Computed values

| Formula | Space group | Case | Theory | Remark | Hole effective mass mh* harmonically averaged over directions [m0] |
|---|---|---|---|---|---|
| tetragonal F2O5Pb3Tl2 | I4/mmm | on the lattice of Pb3In2O5F2 | DFT (PBEsol) | - | 0.648 |
| tetragonal calcium hafnium zirconium oxide (Ca2HfZrO6) | I4/m | - | DFT (PBEsol) | doubtful | 0.800 |
| monoclinic indium aluminum nitride (In5Al2N7) | C2 | - | DFT (PBEsol) | - | 0.219 |
| rhombohedral nickel tin iodide (NiSnI6) | R3 | - | DFT-LDA | doubtful: the gap is so narrow that the bands may be inverted | 0.992 |